Calculated properties

GGA-PBEsol gives Na substituting for Hf in Hf2TiInC (P2/m) (1 in 12) (remark: doubtful: it relaxed to a cell whose proportions differ from the given one's by over 8%) a substitution energy E_sub of 2.08 eV.

HSE06 gives Ni substituting for Si in tetragonal SiS2 (I-42d) (1 in 8) (remark: doubtful: it includes the strain energy of another functional's geometry) a substitution energy E_sub of 3.31 eV.

PBEsol+DMFT predicts that Al substituting for Au in TiAu4 (I4/m) (25% Al) has a highest long-lived on-site d-electron moment in the paramagnetic (PM) phase of 0.329 μB and a largest instantaneous d-shell moment m_inst of 1.667 μB.

LDA gives Cl4GeMn (C2/m, no. 12) a largest atomic spin magnetic moment of 4.768 μB.

r²SCAN predicts that a neutral Cu_Y center (12-fold site) in intermetallic Y5AgCu2 (I4/mcm, no. 140) (32-atom host supercell, chemical potentials taken from the elemental phases) has a defect formation energy of 0.95 eV.

rVV10 gives a Na_Ge center in Bi2GeTe4 (R-3m, no. 166) (1 of 4 replaced) a substitution energy E_sub of -0.99 eV.

mBEEF gives Ge2HfPTi2Zr3 (Amm2, no. 38) a volume of 17.8 Å³/atom.

r²SCAN predicts that the (100) surface of Y5SiSe5 (C2/m) (6.1 Å film) has a work function of 3.50 eV.

SevenNet-l3i5 (machine-learned potential) predicts that the intermetallic Hf4Zr3Ti(110) surface (Pmn21, no. 31) (t_film = 10.6 Å) has an E_surf of 1.26 J m-2.

HSE06 predicts that a Mn_Ti center in TiIrSi (titanium iridium silicide) (P31m, no. 157) (1 of 9 replaced) has an electronic DOS in a window of about ±0.4 eV centered on the Fermi energy of 0.341 states/eV per atom, a spin polarisation in the vicinity of the Fermi level of -4.43 %, a net μ_spin per cell of 2.843 μB and a largest atomic spin magnetic moment of 4.170 μB.

r²SCAN predicts that a neutral Ba_i center in BaSrGa4O8 (barium strontium gallium oxide) (P-31m, no. 162) (42-atom host supercell, chemical potentials taken from the elemental phases) has a defect formation energy of 3.26 eV.

rMS-RPBEl gives the (001) facet of Ca3Pd2As4 (calcium palladium arsenide) (C2/m, no. 12) (t_film = 16.1 Å) (remark: doubtful: it includes the strain energy of another functional's geometry) an E_surf of 0.58 J m-2.

r²SCAN predicts that the intermetallic Ca3Pd2Au(010) surface (Cmmm, no. 65) (t_film = 7.4 Å) has a work function of 2.99 eV.

r²SCAN+SOC gives a neutral Va_Al center in LuAlSi (lutetium aluminum silicide) (Cmcm, no. 63) (36-atom host supercell, chemical potentials taken from the elemental phases) (remark: doubtful: it includes the strain energy of another functional's geometry) a defect formation energy of 1.69 eV.

r²SCAN predicts that a (110) film of intermetallic Sc3Ru2Co (~9 Å slab cut parallel to {110} of the cubic parent structure, with Ni occupying the outermost Co sites) has a work function of 4.01 eV.

MS-B86bl predicts that the (010) surface of TiCoAs (Pnma) (7.3 Å film) has an electronic DOS in a window of about ±0.2 eV centered on the Fermi energy of 0.823 states/eV per atom.

SG4 predicts that a Cl_Te center in a sheet of PSc2Te2 (x_Cl = 12.5%) has an electronic DOS in a window of about ±0.4 eV centered on the Fermi energy of 0.433 states/eV per atom.

LDA gives Mg substituting for Zn in BaIrNiZn (R3m) (1 in 8) (remark: doubtful: it includes the strain energy of another functional's geometry) a substitution energy E_sub of 0.45 eV.

HISS predicts that Sc10TaGe5 (scandium tantalum germanide) (C2/m, no. 12) (two dopants in close proximity) has an electronic DOS in a window of about ±0.4 eV centered on the Fermi energy of 0.517 states/eV per atom.

SevenNet-l3i5 (machine-learned potential) predicts that intermetallic Zr2AgAl2 (P4/mbm, no. 127) (remark: doubtful: it relaxed to a cell whose proportions differ from the given one's by over 8%) has a volume of 19.6 Å³/atom.

r²SCAN predicts that a P_Se center (next to 3 Cu and 1 Ti) in Cu6GeSe8Ti (I-4m2, no. 119) (1 of 16 replaced) has an electronic DOS in a window of about ±0.4 eV centered on the Fermi energy of 0.558 states/eV per atom.

rigid-ion Morse (force field) gives Co2Ge3O8 (C2/m, no. 12) a K0 of 155 GPa.

PET-OMat-S (machine-learned potential) gives the (100) surface of YInSe3 (P21/m) (13.9 Å film) an E_surf of 0.13 J m-2.

PET-OMat-S (machine-learned potential) gives Ba2SrFeO6 (barium strontium iron oxide) (I4/m, no. 87) (remark: without LO-TO splitting) a highest phonon wavenumber at q = 0 (without LO–TO splitting) of 618 cm^-1.

r²SCAN predicts that a neutral S vacancy (next to 2 Mn and 1 Ti) in a sheet of TiMn2S6 (27-atom cell) has a thickness between the outermost atoms of 2.917 Å, an average nearest-neighbor outward relaxation at the defect site of 0.200 Å and a largest displacement magnitude among host-lattice atoms of 0.326 Å.

HSE06 gives a Cu_Au center (3-fold site) in intermetallic Sr3Au4Al2 (C2/m, no. 12) (1 of 12 replaced) a substitution energy E_sub of 1.23 eV.

HSE06+D3(BJ) predicts that Ti3MoS4Se2Te2 (Cm) has a largest atomic spin magnetic moment of 1.130 μB.

TASK gives RbNa5As2 (rubidium sodium arsenide) (P3m1, no. 156) a median photon energy of the optical transitions of 4.771 eV.

rev-vdW-DF2 gives a Cl_C center (next to 4 Nb and 1 Ta) in TaNbC2 (tantalum niobium carbide) (P-3m1, no. 164) (1 of 16 replaced) (remark: doubtful: it includes the strain energy of another functional's geometry) a substitution energy E_sub of 2.69 eV.

r²SCAN predicts that intermetallic RhCo7 (P-6m2, no. 187) has an electronic DOS in a window of about ±0.4 eV centered on the Fermi energy of 0.824 states/eV per atom, a spin polarisation in the vicinity of the Fermi level of -63.52 % and a largest atomic spin magnetic moment of 1.863 μB.

SevenNet-l3i5 (machine-learned potential) predicts that Al5P2Sb3 (I-4m2, no. 119) has a min. optical phonon freq. at Γ (imag. as negative) of 56.55 cm^-1.

LAK gives intermetallic BaSrAl4 (F-43m, no. 216) an electronic DOS in a window of about ±0.4 eV centered on the Fermi energy of 0.465 states/eV per atom.